When the N recoil in disilicon dinitride oxide (Si<sub>2</sub>N<sub>2</sub>O) (sinoite-type, a > b > c, coordinated by 3 Si, 200-atom cell, T = 0 K, initial velocity along [-0.17 1 -0.64], 54° from a bond vector toward a neighbor, aimed to miss the Si atom 1.0 Å ahead by 1.4 Å, one run at a recoil energy of 17.2 eV) is calculated with r2SCAN molecular dynamics, the time of maximum potential energy is 51.4 fs, the distance of the primary knock-on atom (PKA) from its initial position when the potential energy is highest is 2.81 angstrom, the shortest N-N interatomic distance in the supercell during the trajectory is 1.41 angstrom, the d<sub>min</sub>(N–O) reached in the cell is 2.20 angstrom, the d<sub>min</sub>(N–Si) reached in the cell is 1.46 angstrom and the shortest O-O interatomic distance in the supercell during the trajectory is 2.75 angstrom.
When a recoiling O atom in HfO2 (monoclinic baddeleyite structure, axes a < b < c, β = 99°, bonded to 3 Hf, 192-atom cell at 0 K, kicked about 3° off [010], 40° from pointing at a bonded neighbour, on a line that passes 1.2 Å from the O atom 2.5 Å ahead, one trajectory after a recoil of 22.6 eV) is calculated with r2SCAN molecular dynamics, the time of maximum potential energy is 27.7 fs, the distance of the primary knock-on atom (PKA) from its initial position when the potential energy is highest is 3.10 angstrom, the shortest Hf-Hf interatomic distance in the supercell during the trajectory is 2.96 angstrom, the d<sub>min</sub>(Hf–O) reached in the cell is 1.53 angstrom and the shortest O-O interatomic distance in the supercell during the trajectory is 1.26 angstrom.